Calculated properties

transition-state theory on optB88-vdW//r2SCAN+rVV10 predicts that the reaction [C4H9O3P]H* + Ru(EtCp)2 → [C4H9O3P]Ru(EtCp)* + EtCpH (Ru(EtCp)2 = bis(ethylcyclopentadienyl)ruthenium) at a full inhibitor layer of butylphosphonic acid (bound by BuPO3H2 + OH* → PC4H10O3* + H2O; 3.8 per nm²), less one molecule per cell, on native-oxide model for ruthenium consisting of a disordered RuO$_{2}$ layer on Ru(0001) with 3.8 OH per square nanometre (1.57 nm² supercell, gas pressure 10 Pa) (remark: not checked against measurements; its electronic state is in doubt; one patch of a glass that a learned potential made; the reference layer relaxed to a lower form; with estimated vibrations) has a k$_{B}$ T² d ln k$_{des}$/dT for the gaseous product at 250 °C of 1.21 eV and a log10 of the rate coefficient for desorption of the gaseous product in s⁻¹ at 250 °C of 6.4. transition-state theory on rev-vdW-DF2//r2SCAN+rVV10 predicts that the reaction Mo(MeCp)(CO)2(NO) → Mo(MeCp)(CO)2(NO)* (between the inhibitors; Mo(MeCp)(CO)2(NO) = dicarbonyl(methylcyclopentadienyl)(nitrosyl)molybdenum) at a full inhibitor layer of acetylacetone (enol) (bound by Hacac → C5H7O2* + ½ H2; 3.4 per nm²), less one molecule per cell, on bare (100) face of TiN (1.78 nm² supercell, gas pressure 10 Pa) (remark: not checked against measurements; from a constrained structure, not a true saddle; the top may be a constrained point on the way into the layer; with estimated vibrations) has a log10 of the net rate per site in s⁻¹ at 150 °C, ignoring competing reactions of -6.6. optB88-vdW//r2SCAN+rVV10 predicts that bis(ethylcyclopentadienyl)ruthenium adsorbed on a full inhibitor layer of benzenethiol (bound by PhSH → C6H5S* + ½ H2; 1.9 per nm²) on bare Ru(0001) (1.57 nm² cell) (remark: not checked against measurements) has an adsorption energy of the intact molecule, negative when bound of -0.92 eV. transition-state theory on optB88-vdW//r2SCAN+rVV10 gives tris(methylcyclopentadienyl)yttrium adsorbed on a full inhibitor layer of (dimethylamino)trimethylsilane (bound by SiMe3(NMe2) + H* → SiC3H9* + C2H7N; 2.8 per nm²) on amorphous SiO$_{2}$ with 4.1 OH/nm² (1.45 nm² supercell, gas pressure 10 Pa) (remark: not checked against measurements; one patch of a glass that a learned potential made; the slab has a lower form; with estimated vibrations) a common logarithm of the fraction of sites occupied by the intact molecule at equilibrium at 250 °C, disregarding reactions of -5.2.